DFT results

Q: What does r2SCAN give for a (120)-oriented Te2 Tl2 Zn1 surface in Ibam (remark: perhaps lowered by a distortion)?
A: The surface energy is 0.2 J m-2.

Task: estimate the r2SCAN result for a (110)-oriented Al4 Ir3 Os1 surface in Im-3m.
Answer: surface energy 2.5 J m-2

Task: estimate the r2SCAN+rVV10 result for a (100)-oriented O6 Sn1 Te2 surface in P2_1/c.
Answer: surface energy 1.0 J m-2

Q: What does r2SCAN give for the (110) surface of c-Zr3N4 in I-43d?
A: The surface energy is 2.2 J m-2.

Q: What does r2SCAN+rVV10 give for a (110)-oriented S3 Sn2 Th2 Y1 surface in I4/mmm?
A: The surface energy is 1.0 J m-2.

Q: What does r2SCAN give for a (310)-oriented O3 Sn1 Ti1 surface in I4/m?
A: The surface energy is 0.3 J m-2.

Q: What does r2SCAN give for a (01-12)-oriented La2 Li1 Mg16 surface in R3m?
A: The surface energy is 0.9 J m-2.

Task: estimate the r2SCAN result for a (211)-oriented As2 Hg1 surface in I4_122.
Answer: surface energy 0.3 J m-2

Task: estimate the r2SCAN result for a (101)-oriented CaFe2O4-type BaLa2O4 surface.
Answer: surface energy 0.9 J m-2

Task: estimate the r2SCAN+U result for the (11-20) surface of LiNbO3-type FeInO3 in R3c.
Answer: surface energy 1.4 J m-2

Q: What does r2SCAN give for a (001)-oriented Al1 As4 Cu1 Ge1 Si1 surface in I-4 (remark: may be polar)?
A: The surface energy is 0.9 J m-2.

Task: estimate the r2SCAN result for a (11-26)-oriented ordered Sn0.5Ge0.5 surface in R-3m.
Answer: surface energy 0.8 J m-2

Q: What does r2SCAN give for a (100)-oriented Heusler Fe2VAl surface (nonmagnetic calculation) (remark: may be polar)?
A: The surface energy is 3.9 J m-2.

Q: What does r2SCAN give for a (111)-oriented Co4 Fe3 Ga1 Ni8 surface in I4/mmm?
A: The surface energy is 2.2 J m-2.

Q: What does r2SCAN give for a (101)-oriented As2 Cu1 Ga1 Ge1 P2 Si1 surface in P1 (remark: may be polar)?
A: The surface energy is 1.0 J m-2.

Task: estimate the r2SCAN result for a (11-20)-oriented Al2 Be1 O9 Ta2 surface in R-3c.
Answer: surface energy 1.5 J m-2

Task: estimate the r2SCAN result for a (131)-oriented B2 Re2 Ta3 surface in Cmmm.
Answer: surface energy 3.6 J m-2

Q: What does r2SCAN give for the (001) surface of Li2Cd3SiTe6 in P1?
A: The surface energy is 0.2 J m-2.

Task: estimate the r2SCAN result for a (102)-oriented B6 Os1 Re1 Ru1 surface in Amm2.
Answer: surface energy 3.0 J m-2

Q: What does r2SCAN give for a (01-12)-oriented calcite-type scandium borate surface?
A: The surface energy is 1.1 J m-2.

Task: estimate the r2SCAN+rVV10 result for a (01-11)-oriented Pb1 Po1 Sn2 Te2 surface in P3m1.
Answer: surface energy 0.4 J m-2

Q: What does r2SCAN+rVV10 give for the (111) surface of TcTeSe in F-43m?
A: The surface energy is 0.9 J m-2.

Q: What does r2SCAN+rVV10 give for a (01-18)-oriented As1 Be1 In1 Te1 surface in R3m?
A: The surface energy is 0.6 J m-2.

Q: What does r2SCAN+rVV10 give for the (201) surface of RbLiHgTe2 in Pnma (remark: may be polar)?
A: The surface energy is 0.4 J m-2.

Q: What does r2SCAN give for the (150) surface of Zn2Ga2O5 in Imm2?
A: The surface energy is 0.9 J m-2.

Q: What does r2SCAN give for the (10-17) surface of Sn2SeS in R3m?
A: The surface energy is 0.2 J m-2.

Q: What does r2SCAN+rVV10 give for a (110)-oriented As1 Na1 Se2 surface in Cc?
A: The surface energy is 0.3 J m-2.

Task: estimate the r2SCAN result for a (201)-oriented Be5 Cd1 Se6 surface in P-4m2 (remark: may be polar).
Answer: surface energy 0.6 J m-2

Task: estimate the r2SCAN result for a (120)-oriented Cr1 In1 N11 O1 Sn3 Zn7 surface in Pmn2_1 (nonmagnetic calculation).
Answer: surface energy 1.3 J m-2

Q: What does r2SCAN give for the (010) surface of Pd2B in Pnnm?
A: The surface energy is 1.7 J m-2.

Task: estimate the r2SCAN result for a (110)-oriented Al1 Ba1 Ge1 La1 O6 surface in F-43m.
Answer: surface energy 1.2 J m-2

Task: estimate the r2SCAN result for a (01-15)-oriented Cu3 Y2 Zn14 surface in R-3m.
Answer: surface energy 1.4 J m-2